Calculated properties

Within r2SCAN+rVV10, an adsorbed palladium cluster of 4 atoms on clean TiN(100) (lowest-energy structure lying parallel to the surface) is found to have a shortest Pd-Pd distance in the cluster of 2.68 angstrom, a minimum distance to surface N atoms of 2.11 angstrom, an overall charge state of the cluster from Bader charge analysis of -1.05 e, a μ_spin(cluster), Hirshfeld of 0.0 μB and an adhesion energy relative to the free cluster frozen in its supported geometry (positive = bound) of 7.53 eV.

Pd_4 cluster on the clean m-HfO₂(-111) surface (lowest-energy non-flat-lying structure) was studied in r2SCAN+rVV10, where its shortest Pd-Pd distance in the cluster equals 2.52 angstrom, its minimum distance to surface O atoms equals 2.12 angstrom, its overall charge state of the cluster from Bader charge analysis equals -0.01 e, its μ_spin(cluster), Hirshfeld equals 1.8 μB and its adhesion energy relative to the free cluster frozen in its supported geometry (positive = bound) equals 4.53 eV.